First-principles data

Q: What does TASK on r2SCAN+rVV10 geometries give for a short-circuited W(110)/Hf0.5Zr0.5O2(001)/W(110) capacitor with a monoclinic (P21/c) film (8 cation planes thick, ordered alloy, clamped to the polar phase's lattice, twofold axis a along the polar phase's long axis, bcc W strained to fit the film, abrupt single-domain model) (remark: not checked against measurements)?
A: The out-of-plane electric field in the film (magnitude) is 0.0 MV/cm.

Task: estimate the PBEsol on r2SCAN+rVV10 geometries result for a short-circuited Mo(110)/Hf0.5Zr0.5O2(001)/Mo(110) capacitor with a polar Pca2_1 film (8 cation planes thick, ordered alloy, bcc Mo strained to fit the film, abrupt single-domain model, polarization counted from cubic fluorite, with Ti in place of all the outermost cations at its top interface, polarized toward the top interface) (remark: not checked against measurements).
Answer: out-of-plane electric field in the film (negative if it opposes the polarization) 1.1 MV/cm

Q: What does r2SCAN+rVV10 give for a shorted thin-film capacitor of wurtzite-structured AlN(0001) with Ni-terminated NiSi2(001) as top and bottom electrodes (8 cation layers in the film, NiSi2 (CaF2 prototype) strained to the film's in-plane lattice, sharp-interface monodomain model) (remark: not checked against measurements; an electrode reconstructed)?
A: The out-of-plane electric field in the film (negative if it opposes the polarization) is -4.2 MV/cm.

Q: What does RPBE on r2SCAN+rVV10 geometries give for a short-circuited WN(0001)/GaN(0001)/WN(0001) capacitor with a wurtzite film and N-terminated electrodes (monodomain ferroelectric 8 cation layers thick, NiAs-type WN constrained to its in-plane lattice, abrupt interfaces) (remark: not checked against measurements; an electrode reconstructed)?
A: The out-of-plane electric field in the film (negative if it opposes the polarization) is 0.3 MV/cm.

Q: What does self-consistent HSE06 on r2SCAN+rVV10 geometries give for a shorted capacitor of wurtzite AlN (0001) between Ti-ended TiB2(0001) electrodes (8 cation planes thick, AlB2-type TiB2 strained to fit the film, abrupt single-domain model) (remark: not checked against measurements; a hybrid is unreliable in the metal)?
A: The out-of-plane electric field in the film (negative if it opposes the polarization) is 11.3 MV/cm.

Q: What does r2SCAN+rVV10 give for a shorted thin-film capacitor of wurtzite-structured Zn0.67Mg0.33O(0001) with N-terminated TaN(111) as top and bottom electrodes (film thickness 8 cation planes, less abundant cation ordered in zigzag chains, rock-salt-structured TaN strained in-plane to match the film, atomically sharp interfaces, single-domain state) (remark: not checked against measurements; an electrode reconstructed; sensitive to the k-mesh; carriers spilled into the film in r2SCAN+rVV10, so barriers and fields reflect a pinned band edge, not the interface)?
A: The out-of-plane electric field in the film (negative if it opposes the polarization) is 3.2 MV/cm.

Task: estimate the PBEsol on r2SCAN+rVV10 geometries result for a shorted capacitor of wurtzite Al0.67Sc0.33N (0001) between Al(111) electrodes (8 cation planes thick, ordered alloy with zigzag chains of the rarer cation, fcc Al strained to fit the film, abrupt single-domain model, with 1/3 F added for each outermost cation at its top interface, polarized away from the top interface) (remark: not checked against measurements; an electrode reconstructed).
Answer: out-of-plane electric field in the film (negative if it opposes the polarization) -3.7 MV/cm

Q: What does LDA on r2SCAN+rVV10 geometries give for (111)-oriented polar orthorhombic ZrO2 (space group Pca2_1) between short-circuited nitrogen-terminated MoN(0001) electrodes (6 cation layers, mismatch taken up by straining the NiAs-type MoN, abrupt interfaces, no domain walls, P = 0 taken at cubic fluorite) (remark: not checked against measurements; an electrode reconstructed; the film became distorted at an interface)?
A: The out-of-plane electric field in the film (negative if it opposes the polarization) is -1.7 MV/cm.

Task: estimate the TASK on r2SCAN+rVV10 geometries result for a shorted capacitor of polar (Pca21) Hf0.5Zr0.5O2 (111) between Ru(0001) electrodes (6 cation planes thick, ordered alloy, hcp Ru strained to fit the film, abrupt single-domain model, polarization counted from cubic fluorite, with 1/2 O added and 1/2 H added for each outermost cation at its top interface, polarized away from the top interface) (remark: not checked against measurements).
Answer: out-of-plane electric field in the film (negative if it opposes the polarization) -2.0 MV/cm

Task: estimate the TASK on r2SCAN+rVV10 geometries result for the short-circuited Pd/KNbO3/Pd heterostructure (tetragonal P4mm film, all layers (001)-oriented) (17 cation planes thick, ending in KO, fcc Pd strained to fit the film, abrupt single-domain model) (remark: not checked against measurements).
Answer: out-of-plane electric field in the film (negative if it opposes the polarization) -2.7 MV/cm

Q: What does PBEsol on r2SCAN+rVV10 geometries give for a shorted thin-film capacitor of wurtzite-structured AlN(0001) with Co-terminated CoAl(001) as top and bottom electrodes (monodomain ferroelectric 8 cation layers thick, CsCl-type CoAl constrained to its in-plane lattice, abrupt interfaces) (remark: not checked against measurements)?
A: The out-of-plane electric field in the film (negative if it opposes the polarization) is -3.0 MV/cm.

Task: estimate the LDA on r2SCAN+rVV10 geometries result for a shorted capacitor of tetragonal (P4mm) BaTiO3 (001) between SrO-ended SrRuO3(001) electrodes (17 cation planes thick, ending in TiO2, at -3% biaxial strain, cubic perovskite SrRuO3 strained to fit the film, abrupt single-domain model) (remark: not checked against measurements; sensitive to spin; carriers spilled into the film in r2SCAN+rVV10, so barriers and fields reflect a pinned band edge, not the interface).
Answer: out-of-plane electric field in the film (negative if it opposes the polarization) -3.8 MV/cm

Task: estimate the RPBE on r2SCAN+rVV10 geometries result for a shorted capacitor of wurtzite AlN (0001) between Ni(110) electrodes (8 cation planes thick, fcc Ni strained to fit the film, abrupt single-domain model) (remark: not checked against measurements).
Answer: out-of-plane electric field in the film (negative if it opposes the polarization) -3.1 MV/cm

Q: What does TASK on r2SCAN+rVV10 geometries give for the Ti(0001)/w-AlN(0001)/Ti(0001) junction in short circuit (8 cation planes thick, hcp Ti strained to fit the film, single domain) (remark: not checked against measurements; the electrode is strained by up to 5.9%; an interface reacted)?
A: The out-of-plane electric field in the film (negative if it opposes the polarization) is 7.4 MV/cm.

Q: What does r2SCAN+rVV10 give for a shorted MIM capacitor with a wurtzite Al0.67Sc0.33N(0001) dielectric and Pt(110) electrodes (thickness 8 cation planes, cation-ordered alloy (zigzag chains of the less abundant cation), fcc-Pt strained in plane to the ferroelectric, atomically sharp interfaces, monodomain) (remark: not checked against measurements; the electrode is strained by up to 6.5%)?
A: The out-of-plane electric field in the film (negative if it opposes the polarization) is -0.9 MV/cm.

Q: What does PBEsol on r2SCAN+rVV10 geometries give for a shorted MIM capacitor with a wurtzite AlN(0001) dielectric and Al(110) electrodes (8 cation layers, fcc aluminum pseudomorphic to the film, single ferroelectric domain, abrupt junctions) (remark: not checked against measurements)?
A: The out-of-plane electric field in the film (negative if it opposes the polarization) is 0.3 MV/cm.